According to r²SCAN, a neutral Ta-on-Ru antisite in TaRu2Rh (P4/mmm) (32-atom cell, from the pure elements) has a formation energy of -0.09 eV. According to r2SCAN+rVV10+SOC, a neutral Pb vacancy (site 3 of 3) in Pb3SnSSe3 (P1) (32-atom cell, from the pure elements) (remark: doubtful: it includes the strain energy of another functional's geometry) has a formation energy of 1.67 eV. At the PET-OMat-S (machine-learned potential) level, a neutral Pt vacancy in PtS2 (Fd-3m) (24-atom cell, S-rich) (remark: doubtful: the cell, or its vacuum, may be too small for this result) shows a formation energy of 2.68 eV. According to vdW-DF3-opt1, a neutral Zn antisite on the Mg site (Zn_Mg) (next to 2 Ba, 9 Mg and 1 Zn) in Ba-Mg-Zn compound BaMg11Zn (P-1) (26-site supercell, all Δμ = 0 relative to the elemental phases) (remark: doubtful: it includes the strain energy of another functional's geometry) has a formation energy of 0.02 eV. At the vdW-DF3-opt1 level, a neutral C antisite on the Si site (C_Si) (site 2 of 2) in TiMoSi2C4 (P3m1) (32-site supercell, all Δμ = 0 relative to the elemental phases) shows a formation energy of 4.05 eV. At the AM05 level, a neutral In antisite on the Au site (In_Au) (8-fold site) in Ca-Au-Zn-In compound Ca3Au4Zn2In2 (P-3m1) (33-site supercell, all Δμ = 0 relative to the elemental phases) (remark: doubtful: it includes the strain energy of another functional's geometry) shows a formation energy of 0.68 eV. At the GGA-PBEsol level, a neutral Se interstitial in CaMg5Se6 (C2/m) (36-atom cell, from the pure elements) shows a formation energy of 1.82 eV. According to HSE, a neutral Ge antisite on the Si site (Ge_Si) (site 1 of 3) in Sn7Ge6Si3 (Pm) (32-site supercell, all Δμ = 0 relative to the elemental phases) (remark: doubtful: it includes the strain energy of another functional's geometry) has a formation energy of -0.13 eV. At the PET-OMat-S (machine-learned potential) level, a neutral Ga vacancy (V_Ga) (3-fold site) in Ba-Sr-Ga-Sn compound Ba2Sr3Ga5Sn (P-6m2) (33-site supercell, all Δμ = 0 relative to the elemental phases) shows a formation energy of 1.51 eV. At the optPBE-vdW level, a neutral Sb vacancy (V_Sb) in Ga4NP2Sb (Pmm2) (32-site supercell, all Δμ = 0 relative to the elemental phases) (remark: doubtful: it includes the strain energy of another functional's geometry) shows a formation energy of -0.88 eV. At the rev-vdW-DF2 level, a neutral Ta vacancy (V_Ta) (next to 6 Se) in TaWSe2Te2 (P3m1) (36-site supercell, all Δμ = 0 relative to the elemental phases) (remark: doubtful: it includes the strain energy of another functional's geometry) shows a formation energy of 3.63 eV. At the DFT-LDA level, a neutral Pb-on-S antisite (next to 3 Bi and 3 Pb) in Pb2Bi2S3Po2 (P-3m1) (36-atom cell, from the pure elements) (remark: doubtful: it includes the strain energy of another functional's geometry) shows a formation energy of 2.67 eV.